Simulation summary

orthorhombic Mg$_{5}$TiAu$_{6}$ in Immm was studied in DFT-r2SCAN, where its Fermi-level DOS projected onto Ti 3d orbitals (per eV per Ti atom) equals 2.01 and its Fermi-level DOS projected onto Au 5d orbitals (per eV per Au atom) equals 0.073.
Within DFT-r2SCAN, Cr4RhPd in F-43m is found to have a Fermi-level DOS projected onto Cr 3d orbitals (per eV per Cr atom) of 0.77, a Fermi-level DOS projected onto Rh 4d orbitals (per eV per Rh atom) of 0.94 and a Fermi-level DOS projected onto Pd 4d orbitals (per eV per Pd atom) of 0.45.
Y2ScZr in P4mm was studied in DFT-r2SCAN, where its Fermi-level DOS projected onto Y 4d orbitals (per eV per Y atom) equals 1.29, its Fermi-level DOS projected onto Sc 3d orbitals (per eV per Sc atom) equals 0.86 and its Fermi-level DOS projected onto Zr 4d orbitals (per eV per Zr atom) equals 1.01.
orthorhombic NdNiGe$_{2}$ in Cmcm was studied in DFT-r2SCAN, where its Fermi-level DOS projected onto Nd 5d orbitals (per eV per Nd atom) equals 0.50, its Fermi-level DOS projected onto Ni 3d orbitals (per eV per Ni atom) equals 0.51, its Fermi-level DOS projected onto Ge 4s orbitals (per eV per Ge atom) equals 0.050 and its Fermi-level DOS projected onto Ge 4p orbitals (per eV per Ge atom) equals 0.23.
Mg2PtGe2 in C2/m was studied in DFT-r2SCAN, where its Fermi-level DOS projected onto Pt 5d orbitals (per eV per Pt atom) equals 0.20, its Fermi-level DOS projected onto Ge 4s orbitals (per eV per Ge atom) equals 0.030 and its Fermi-level DOS projected onto Ge 4p orbitals (per eV per Ge atom) equals 0.40.
Ba4CeIr3O12 in C2/m was studied in DFT-r2SCAN, where its Fermi-level DOS projected onto Ba 5d orbitals (per eV per Ba atom) equals 0.038, its Fermi-level DOS projected onto Ce 5d orbitals (per eV per Ce atom) equals 0.015, its Fermi-level DOS projected onto Ce 4f orbitals (per eV per Ce atom) equals 0.16, its Fermi-level DOS projected onto Ir 5d orbitals (per eV per Ir atom) equals 1.08 and its Fermi-level DOS projected onto O 2p orbitals (per eV per O atom) equals 0.24.
Within r²SCAN+rVV10, rhombohedral In$_{2}$Nb$_{3}$S$_{6}$ in R32 is found to have a Fermi-level DOS projected onto In 5s orbitals (per eV per In atom) of 0.037, a Fermi-level DOS projected onto In 5p orbitals (per eV per In atom) of 0.047, a Fermi-level DOS projected onto Nb 4d orbitals (per eV per Nb atom) of 0.74 and a Fermi-level DOS projected onto S 3p orbitals (per eV per S atom) of 0.075.
Within DFT-r2SCAN, orthorhombic YPb$_{2}$ in Cmcm is found to have a Fermi-level DOS projected onto Y 4d orbitals (per eV per Y atom) of 0.58, a Fermi-level DOS projected onto Pb 6s orbitals (per eV per Pb atom) of 0.041 and a Fermi-level DOS projected onto Pb 6p orbitals (per eV per Pb atom) of 0.33.